First-principles data

## W2MoB (Cmcm, no. 63)
r2SCAN meta-GGA results
maximum ρλ over the transport axes: 14.6 ×10⁻¹⁶ Ω m²

## Co7Ni3 (Amm2, no. 38)
r2SCAN meta-GGA results
maximum ρλ over the transport axes: 9.05 ×10⁻¹⁶ Ω m²
spin polarization of the current: 62 %

## Ag8Au2Zn (C2/m)
r2SCAN meta-GGA results
maximum ρλ over the transport axes: 11.2 ×10⁻¹⁶ Ω m²

## BaInGe2 (Pnma, no. 62)
r2SCAN meta-GGA results
maximum ρλ over the transport axes: 133 ×10⁻¹⁶ Ω m²

## YCo2Zn3 (Imma, no. 74)
r2SCAN meta-GGA results
maximum ρλ over the transport axes: 24.2 ×10⁻¹⁶ Ω m²
spin polarization of the current: 74 %

## Ba3MnPuS6 (R-3c)
r²SCAN+rVV10 results
maximum ρλ over the transport axes: 398 ×10⁻¹⁶ Ω m²
spin polarization of the current: 100 %

## Ba2SrZn (P4/mmm, no. 123)
r2SCAN meta-GGA results
maximum ρλ over the transport axes: 31.7 ×10⁻¹⁶ Ω m²
spin polarization of the current: -2 %

## ZnGa3Al12 (P4/mmm, no. 123)
r2SCAN meta-GGA results
maximum ρλ over the transport axes: 6.63 ×10⁻¹⁶ Ω m²

## La5Sb2Te2 (Cmce, no. 64)
r²SCAN+rVV10 results
maximum ρλ over the transport axes: 52.4 ×10⁻¹⁶ Ω m²
spin polarization of the current: -11 %

## CaPt2ZnAl (I-4m2, no. 119)
r2SCAN meta-GGA results
maximum ρλ over the transport axes: 13.1 ×10⁻¹⁶ Ω m²

## YbOs2Si2 (I4/mmm, no. 139)
r2SCAN meta-GGA results
maximum ρλ over the transport axes: 24.4 ×10⁻¹⁶ Ω m²

## La3Mg (I4/mmm, no. 139)
r2SCAN meta-GGA results
maximum ρλ over the transport axes: 20.5 ×10⁻¹⁶ Ω m²